SevenNet-l3i5+D3(BJ) (machine-learned potential) predicts that Ba2PSbO6 in Fm-3m (remark: without LO-TO splitting) has a highest optical phonon frequency at Γ of 688 1/cm.
DFT (r2SCAN) gives InScMo₂O₈ in P3̄m1, no. 164 (at the lattice parameters of InAlMo₂O₈) (remark: without LO-TO splitting) a highest optical phonon frequency at Γ of 1036 1/cm.
DFT (PBEsol) gives BeHg₃TeS₃ in R3m, no. 160 (uniaxial strain ∥ [11̄00]: -1.6%) (remark: without LO-TO splitting) a highest optical phonon frequency at Γ of 513 1/cm.
CHGNet 0.3.0 (machine-learned potential) gives ordered InP₀.₅As₀.₂₅Sb₀.₂₅ in P3m1, no. 156 (at a pressure of 2 GPa) (remark: doubtful: it relaxed to a cell whose proportions differ from the given one's by over 8%; without LO-TO splitting) a highest optical phonon frequency at Γ of 246 1/cm.